Calculated properties

r2SCAN ΔSCF run on baddeleyite-type hafnium(IV) oxide, Y_Hf-Cu_i complex, charge -2, atom: Y with 7 O at 2.15 to 2.36 Å, part of the defect (remark: such values missed their lab check, which had only other elements) finished: Y 3d binding energy minus that of yttrium substituting for hafnium in charge state -1 = -0.10 eV, Y 3d initial-state CLS vs. Y_Hf (q = -1) = 0.00 eV, final-state component of the Y 3d CLS (vs. Y_Hf with q = -1) = -0.10 eV
r2SCAN ΔSCF run on cubic yttrium sesquioxide (No. 206), V_O-H_i complex, charge +1, atom: Y with 5 O at 2.19 to 2.30 Å and 1 H at 2.38 Å, 2.4 Å from the defect (remark: such values missed their lab check, which had only other elements; the H fills the vacancy) finished: ΔEB(Y 3d) relative to the same site in the perfect lattice = 0.43 eV, ΔEB(Y 3d) relative to the perfect-crystal Y site average = 0.40 eV, initial-state Y 3d binding-energy shift with respect to the corresponding site in the pristine crystal = 0.48 eV, ΔEB(Y 3d) due to final-state effects (vs. the same site in the pristine host) = -0.05 eV
PBEsol ΔSCF on r2SCAN geometries run on romarchite (tin(II) oxide), Y_Sn-Y_Sn complex, charge +2, atom: Y with 5 O at 2.12 to 2.25 Å, part of the defect (remark: such values missed their lab check, which had only other elements; less sure, as charge may have moved towards the hole) finished: Y 3d binding energy minus that of yttrium substituting for tin in charge state +1 = -0.48 eV